| Crystal | Symmetry | Case | Functional | Work function φ [eV] | observed |
|---|---|---|---|---|---|
| (0001)-oriented trigonal Nb₅S₈ surface | P312 | - | r2SCAN | 6.1 | - |
| (130)-oriented orthorhombic Sb₅Se surface | Imm2 | - | r²SCAN+rVV10 | 4.3 | - |
| (112̄4)-oriented hexagonal MnPtGa surface | P6₃/mmc | - | r2SCAN | 4.4 | - |
| Ba3Zn2Al | C2/c | (131) surface | r2SCAN | 2.7 | - |
| (100)-oriented orthorhombic Mg₃Ni₂Al₉ surface | Immm | spin polarisation off | r²SCAN+rVV10 | 4.2 | - |
| (110)-oriented orthorhombic BaNi₂Cu₃ surface | Cmcm | spin polarisation off | RPBE | 2.9 | - |
| (001)-oriented tetragonal Zr₂AuSb₃ surface | P4̄m2 | - | r2SCAN | 4.7 | - |
| (011̄3)-oriented trigonal Sc₃As₂Se surface | P3̄m1 | - | r²SCAN+rVV10 | 3.7 | - |
| (001)-oriented monoclinic Y₂Ir₂Ge surface | C2/c | - | r2SCAN | 3.2 | - |
| (011)-oriented triclinic Zr₅C₄ surface | P1̄ | - | r2SCAN | 2.7 | - |
| (110)-oriented monoclinic Ba₂Rh₂Sn surface | C2/c | - | r2SCAN | 2.0 | - |
| (310)-oriented tetragonal Nb₄WSi₃ surface | I4/mcm | - | r2SCAN | 4.1 | - |
| (112̄)-oriented monoclinic Sc₅HfN₄ surface | C2/m | - | r2SCAN | 2.6 | - |
| (101̄7)-oriented rhombohedral Ni₃Si₄ surface | R3̄m | spin polarisation off | r2SCAN | 4.7 | - |
| (001)-oriented tetragonal HfPd₂ surface | I4/mmm | - | r2SCAN | 4.5 | - |
| (210)-oriented filled beta-Mn-type Mo₃Re₂C surface | - | - | r2SCAN | 4.2 | - |
| (0001)-oriented trigonal In₂Te surface | P3̄m1 | - | r²SCAN+rVV10 | 3.8 | - |
| (210)-oriented cubic WSi surface | P2₁3 | - | r2SCAN | 4.7 | - |
| (310)-oriented tetragonal CaLa₄N₄ surface | I4/m | - | r2SCAN | 2.3 | - |
| (001)-oriented tetragonal ZrTi₂Ge surface | P4₂/n | - | r²SCAN+rVV10 | 3.9 | - |
| (013)-oriented orthorhombic Y₂Ni₂Cu surface | Immm | spin polarisation off | PBEsol | 3.3 | - |
| (0001)-oriented trigonal Ni₂V₄O₉ surface | P3̄c1 | - | r²SCAN+rVV10 | 3.9 | - |
| (130)-oriented orthorhombic Ti₃GeN surface | Cmcm | - | r²SCAN+rVV10 | 4.1 | - |
| (130)-oriented C49 ZrSi₂ surface | - | - | PBEsol | 4.2 | ZrSi2 (Cmcm): work function = 3.95 eV |